{"formula": "interstitial O at the 180° domain wall on (010) in polar orthorhombic (Pca21) Hf0.5Zr0.5O2", "case": "sign change of the tetragonal order parameter at a locally Pbca wall, polar sheets in register, layer-by-layer cation order along c, charge -2 defect at (x, y, z) = (0.5, 0, 1) of the nonpolar parent cell, one every 53 Å² of wall", "xc": "LDA on r2SCAN+rVV10 geometries", "remark": "not checked against measurements; the defect partly reverses its neighbours; the defect changes its form as the wall passes; uncorrected for its images' field, which can attract the wall", "size of its energy difference between the two domains [eV]": 0.001}
{"formula": "substitutional N on the O site at the 90° head-to-tail (011) domain wall of orthorhombic Pca2_1 HfO2", "case": "a twin that exchanges b and c, by the operation (a,c,b), charge -1, defect at (0.25, 0.75, 0.75) of the non-polar parent's cell, 3-fold O site, one defect per 74 Å² of wall", "xc": "r2SCAN+rVV10", "remark": "not checked against measurements; the periodic cell distorts the wall's potential step; uncorrected for its images' field, which can attract the wall", "size of its energy difference between the two domains [eV]": 0.000}
{"formula": "paired Y_Hf and V_O at the 180° DW on (110) in o-Hf0.5Zr0.5O2 (Pca2_1)", "case": "tetragonal pattern of opposite sign on the two sides, aligned polar layers, cation types alternating layer by layer along c, two-site defect carrying charge +1 at (0, 0, 0) and (0.25, -0.25, -0.25) in the high-symmetry nonpolar cell, 3-coordinate O position, 1 defect per 74 Å² of DW", "xc": "r2SCAN+rVV10", "remark": "not checked against measurements; the defect changes its form as the wall passes; uncorrected for its images' field, which can attract the wall", "size of its energy difference between the two domains [eV]": 0.117}
{"formula": "paired Y_Zr and V_O at the 180° DW on (010) in o-ZrO2 (Pca2_1)", "case": "DW with no tetragonal-mode reversal or polar-layer shift, charge state +1, complex at (0, 0, 0) and (0.25, -0.25, 0.25) of the nonpolar parent, 3-coordinate O site, 54 Å² of DW per complex", "xc": "HSE06 on r2SCAN+rVV10 geometries", "remark": "not checked against measurements; the defect's form is only metastable; uncorrected for its images' field, which can attract the wall", "size of its energy difference between the two domains [eV]": 0.033}